Simulation summary

| formula | space group | system | method | remark | result |
|---|---|---|---|---|---|
| a-InGaZnO (In:Ga:Zn = 1:3:6) | - | Ga atom (bonded to 4 O; to 5 O without the defect; 3.36 Å from the defect) at interstitial H (charge -1; as a hydroxyl; nearest metals Zn at 2.5 Å, Zn at 2.6 Å, In at 2.7 Å, In at 2.8 Å and In at 3.1 Å) | r²SCAN | not checked against measurements; a learned potential made the glass; metals trap two of the electrons, and in HSE06 such forms are almost never as stable as charge +1; without the cell's charged background, about 0.2 eV higher per unit of positive charge; with the core hole its sign may differ | initial-state Ga 1s binding energy relative to the average for gallium in the defect-free film -0.01 eV; initial-state Ga 1s core-level shift (CLS) from the same atom's binding energy in the pristine structure 0.12 eV |
| amorphous Ga-Zn oxide (Ga:Zn = 1:1) | - | Ga atom (neighbours O at 1.88, 1.88, 1.89 and 1.95 Å; nearest metal Zn at 3.02 Å; 2.27 Å from the defect) at an O vacancy (charge +2; the missing O was bonded to 1 Ga and 2 Zn; nearest metals Ga at 2.3 Å, Zn at 2.4 Å, Zn at 2.9 Å, Ga at 2.9 Å and Ga at 3.1 Å) | r²SCAN | such values missed their lab check; a learned potential made the glass | ⁷¹Ga quadrupole coupling constant (C_Q) 57.4 MHz; asymmetry ηQ of the quadrupole coupling tensor 0.11 |
| vitreous MgAl2O4 | - | reaction Al-O + HF → Al-F + H-O of one molecule with one Al-O bond, for cleavage of an individual 1.76 Å Al–O bond chosen for a low-lying transition state, target Al bearing 4 O, departing O shared by 2 Al and 1 Mg at 109° and 151° to that bond | r2SCAN+rVV10 | this method missed its lab check on reaction energies; a learned potential made the glass; other bonds change too; the search is unsure in glasses with a metal; the attacked bond doesn't fully break | net reaction energy E_rxn (reference: molecule in vacuum and empty glass matrix, negative values favorable) -0.81 eV |
| Si-I | - | defect pair of Pd on a lattice site and a H interstitial, ground-state configuration in each charge state | DD-r2SCAN | - | lowest principal value of the force dipole tensor at defect charge q = +1, Fermi level at the top of the valence band (positive when it dilates the crystal) -5.0 eV; elastic dipole tensor, middle principal component, q = +1, EF at VBM, positive if the defect expands the lattice -4.8 eV; P1 in the +1 charge state for EF = Ev (elastic dipole principal values ordered P1 ≥ P2 ≥ P3, positive for dilatation of the crystal) 11.9 eV |
| exchange reaction NbHCl4(g) + AlH3(g) → NbH2Cl3(g) + AlH2Cl(g) | - | - | ωB97M-V//ωB97X-D3(BJ) | not checked against measurements | ΔrH(298 K) -40.4 kJ/mol; reaction Gibbs energy ΔrG at 100 °C and 1 bar -51.4 kJ/mol; reaction Gibbs energy ΔrG at 200 °C and 1 bar -54.2 kJ/mol; reaction Gibbs energy ΔrG at 300 °C and 1 bar -57.0 kJ/mol; reaction Gibbs energy ΔrG at 400 °C and 1 bar -59.8 kJ/mol |
| isolated neutral Lu–Pb diatomic system | - | lowest-energy state found, zero impact parameter, as a function of c.m. collision energy | scalar-relativistic PBE0 | not checked against measurements | r_min(E = 300 eV) 1.021 Å; r_min(E = 1000 eV) 0.776 Å; r_min(E = 3000 eV) 0.587 Å |
| CuAu-I ordered InGaAs2 | - | Ag incorporated on the Ga sublattice, net charge 0 e, In/Ga ordering on alternate (001) planes, unlike the near-random real alloy | r²SCAN | the ground state's spin is unsure | 3-atom average QTAIM charge for the lower-valued of 2 kinds of As site 2.6 Å from the defect centre -0.58 e; Bader charge of one As atom 2.6 Å from the defect center (higher value of the 2 types at that distance) -0.54 e; mean Bader charge on 6 In atoms at 4.1 Å from the defect centre 0.70 e; mean Bader charge on 2 In atoms at 4.2 Å from the defect centre 0.70 e; Ga Bader charge (one atom, 4.2 Å from the defect center) 0.67 e; mean Bader charge on 3 Ga atoms at 4.3 Å from the defect centre 0.67 e |
| wurtzite ZnO | - | Os incorporated on the Zn sublattice, μ_tot(q = +2) = 2 μB, μ_tot(q = +1) = 3 μB, q = +2 in a metastable atomic configuration | DD-r2SCAN + one-dimensional multiphonon theory with HSE06 coupling | a lower electronic state was found; the spin is unsure; from an extrapolated curve; such values missed their lab check badly, and real capture can be far faster | direct nonradiative multiphonon hole capture cross section at T = 300 K, initial charge state +1 2.9e-24 cm² |
| Se-substituted tetragonal Hf0.5Zr0.5O2 (P42/nmc) with Se on 6.25% of the anion sites | - | unstressed, disorder represented by a single Hf16Zr16O60Se4 quasirandom cell | r2SCAN+rVV10 | this method missed its lab check; the tetragonal cell is distorted, and is tetragonal only on average; linear only in small fields | average low-frequency dielectric constant at constant strain 42.4; smallest principal component of the clamped static dielectric tensor 21.1; ε2^S (static, ε1^S ≤ ε2^S ≤ ε3^S, principal values) 45.8; greatest principal value of the static relative permittivity tensor at zero strain change 60.4 |
| cubic In2O3 | - | Co incorporated on the In sublattice, 6-fold O-coordinated In site, mean distance 2.18 Å, total magnetic moment 1 μB for q = +1 and 2 μB for q = 0, metastable configuration for q = 0 | DD-r2SCAN | a lower electronic state was found; the host also self-traps holes; such barriers missed their lab check, and real ones can be far lower | classical barrier for hole capture at charge state 0 (configuration-coordinate diagram) 0.12 eV; Marcus-theory energy barrier to hole capture, initial charge 0 0.05 eV |
| hydroxylated α-cristobalite SiO2(101) (single silanols, 4.9 OH/nm²) | - | those unreacted O-H bonds that were held in place (5 per cell) around the step O-H* + Hf(MeCp)2Me(OMe) → O-Hf(MeCp)2(OMe)* + CH4, cell area 1.6 nm² | finite-field PBEsol | not checked against measurements; another conformer than in r2SCAN+rVV10; each bond is taken as a local mode | summed IR stretch intensity (before the step, E ⊥ surface) 35 km/mol |
| HfO2 | Pca21 | La on Hf's site next to interstitial H, charge -1, spin 1/2, about C1 symmetry, nucleus: O with 4 Hf at 2.10 to 2.29 Å and 1 H at 2.22 Å, 2.22 Å from the atom with the most spin | PBEsol on HSE06 geometries | this charge is never the stable one; the electron may be partly the host's own | ¹⁷O isotropic hyperfine coupling constant -28.0 MHz; ¹⁷O anisotropic HFCC A_aniso (A∥ = A_iso + 2A_aniso) -7.90 MHz; ¹⁷O quadrupolar coupling constant CQ -1.35 MHz; atomic spin population (Voronoi partitioning) 0.051 electrons |
| aqueous In(OH)F(H2O)-OIn(OH)2(H2O) + HF reaction (In–O cleavage, In2O3 cluster model) | - | extra explicit waters: 3, etchant: 1 M, path: new group binds to the metal first | ωB97M-V/C-PCM//B3LYP-D4 | this method missed its lab check; the change with temperature is unreliable; the metal has fewer neighbors than in many solids, so may react far more easily than its film; the metal may hold too few waters; ωB97M-V's barriers on metals are below measured ones; forms with a further bridge, which can be much lower, were left out | common logarithm of the transition-state theory (TST) rate per bond per second in 1 molar etchant at 80 °C 5.5 |
| 4H-SiC | - | defect pair of Mg incorporated on the Si sublattice and vanadium incorporated on the Si sublattice, 4H polytype, charge 0, spin 1/2, on the hexagonal site of Si and the quasi-cubic site of Si, about C1 symmetry, nucleus: Mg with 4 C at 2.06 to 2.16 Å, part of the defect, 2.16 Å from the atom with the most spin | r2SCAN on HSE06 geometries | - | magnesium-25 quadrupole coupling constant eQV_zz/h -11.9 MHz; atomic spin population (Voronoi partitioning) 0.048 electrons |
| pristine tungsten (110) substrate | - | Cu atom (in C5H7CuO2; bonded to 2 O, and to 2 W of the surface) of the adsorbed product of the step Cu(acac)2 → Cu(acac)* + acac*, adsorbed at an areal density of 0.88/nm² | PBEsol ΔSCF on r2SCAN+rVV10 geometries | not checked against measurements; the product may have lower forms; less sure for a transition metal in a compound | core-level Cu 2p3/2 binding-energy shift (relative to Cu bonded to 2 O and 2 C in gaseous Cu(hfac)(vtms), after adding the adsorbate-free surface's work function) -2.27 eV |
| planar-constrained hexagonal h-GaN with 16.7% of the cations replaced by Zn and 16.7% by Si | - | wz (0001) in-plane lattice, ε∥ = 0%, 1 SQS, Ga32Zn8Si8N48 | r2SCAN+rVV10 | - | effective coordination number of N 3.2; average bond length of N 1.834 Å |
| a-InGaZnO (In:Ga:Zn = 1:4:1) | - | O atom (neighbours Ga at 1.85 Å (which has 4 O), Ga at 1.88 Å (4 O), Ga at 1.89 Å (5 O); 3.83 Å from the defect) at an O vacancy (charge +2; the missing O was bonded to 1 In and 2 Ga; nearest metals Ga at 2.1 Å, In at 2.1 Å, Ga at 2.6 Å, Ga at 3.0 Å and In at 3.5 Å) | HSE06 on r2SCAN geometries | such values missed their lab check; a learned potential made the glass | NQCC C_Q for ¹⁷O 6.38 MHz; asymmetry ηQ of the quadrupole coupling tensor 0.08 |
| monoclinic ZrO2 | P21/c | C on O's site, threefold O site, charge -2, no free-carrier scattering, averaged over directions | r2SCAN + T-matrix and Boltzmann transport | this method missed its lab check on dopants that give free carriers; the defect's scattering is probably a little low; the host's anharmonic force constants fit less well than usual | defect concentration nd that lowers κL by 10% at 300 K 8.2e+19 cm⁻³ |
| AlAs (F-43m) with Mg on 6.25% of the Al sites (1.4×10²¹ cm⁻³) | - | periodic array of neutral dopants, at the undoped r2SCAN lattice, no spin-orbit coupling | HSE06 on r2SCAN geometries | not checked against measurements | depth of EF below the valence-band edge for rigid undoped-host bands with the same hole count 0.238 eV; DOS(EF) of the pristine host under equivalent rigid-band hole doping 8.6e+21 per eV per cm³ |
| bare InP(110) | - | I atom (bonded to In of the surface) of reacted SiH2I2 (split into H2ISi (on In and P) and I (on In)), coverage 0.68 per nm² | PBEsol ΔSCF on r2SCAN+rVV10 geometries | its lab check passed, but had no case like this; other products may be lower | BE(I 3d5/2) relative to E_vac of the surface prior to adsorption (single-line experimental calibration) 623.84 eV |
| rhombohedral aluminum oxide (Al2O3) | R-3c, #167 | (01-12) cleavage with H occupying interstitial sites on the fracture plane, corundum lattice, H sheet concentration 4.1 at./nm² (1 per primitive surface unit cell), cell neutral overall, parted between atomic planes initially 1.35 Å apart, both halves ending in O | r²SCAN | on a k-mesh that may miss the band edges | computed Eg with the two halves rigidly pulled apart by 0.25 Å 2.81 eV; computed Eg with the two halves rigidly pulled apart by 0.39 Å 2.68 eV; computed Eg with the two halves rigidly pulled apart by 0.45 Å 2.61 eV; computed Eg with the two halves rigidly pulled apart by 0.65 Å 2.42 eV; computed Eg with the two halves rigidly pulled apart by 0.9 Å 2.21 eV; computed Eg with the two halves rigidly pulled apart by 1.4 Å 1.98 eV |
| gas-phase reaction SiCl(CH3)3 + Si(CH3)(OSiH3)3 → Si(CH3)4 + SiCl(OSiH3)3 | - | second reactant: a molecular model of a methyl; surface modeled: a low-k organosilicate | ωB97X-D3(BJ) | - | change in entropy from reactants to products at 298 K and 1 bar 1.9 J/(mol K) |
| aqueous oxidation of the Si-Si bond of SiH-Si under the dimer of a nine-atom cage cut from Si(100) and capped with H (a cluster model of silicon) by peracetic acid | - | microsolvated by 3 additional waters, etchant at 1 mol L⁻¹, alternative to the lowest-energy path found, oxidation in a single step | PBE0-D3(BJ)/SMD//B3LYP-D4 | this method missed its lab check | maximum Gibbs energy rise from the reactants or any minimum to a later transition state at 25 °C 100.0 kJ/mol |
| near-interface V_O at the 4H-SiC(1-100)/SiO2 interface | - | within a-SiO2, 0.4 Å beyond interface 1, first shell of 2 Si | HSE | one site in one model; this method missed its lab check; includes rebonding | ΔQ (+2/0) 12.6 amu^½ Å |